DFT results

When sulfur on the oxygen site paired with the oxygen vacancy in alpha-quartz SiO2 (charge -1, spin 1/2, about C1 symmetry, nucleus: O with 2 Si at 1.60 to 1.69 Å, 1.69 Å from the atom with the most spin) is calculated with HSE06 hybrid DFT (remark: a lower, rearranged state exists), the p-orbital spin population in the atom's PAW sphere is 0.060 electrons. When carbon on the oxygen site paired with yttrium on the hafnium site in monoclinic HfO2 (ground-state structure at each charge state q) is calculated with r2SCAN meta-GGA (remark: not checked against measurements), the relaxation volume of the defect with charge 0 is 10.2 Å3. When beryllium on the gallium site paired with calcium on the gallium site in β-Ga2O3 (space group No. 12) (charge -1, spin 1/2, on the Ga site with 4 O at a mean 1.84 Å and the Ga site with 6 O at a mean 2.00 Å, about C1 symmetry, nucleus: O with 1 Be at 1.63 Å and 2 Ga at 1.84 to 1.93 Å, 2.41 Å from the atom with the most spin) is calculated with PBEsol on HSE06 geometries, the ¹⁷O Fermi contact term is -15.5 MHz, the ¹⁷O anisotropic HFCC A_aniso (A∥ = A_iso + 2A_aniso) is -30.8 MHz, the C_Q(¹⁷O) is 3.49 MHz and the Voronoi spin population of the atom is 0.193 electrons. When magnesium on the gallium site in rhombohedral GaInZnO4 (space group No. 160) (ordered host, 1×10²⁰ defects per cm³ in charge state -1, excluding free-carrier scattering) is calculated with PBEsol (partly with r2SCAN force constants) + T-matrix and Boltzmann transport (remark: the same calculation in r2SCAN missed its lab check on dopants that give free carriers; the defect's scattering is probably a little low; the real, disordered material conducts heat much less well), the κ_ph(300 K) along c is 16.3 W/m·K.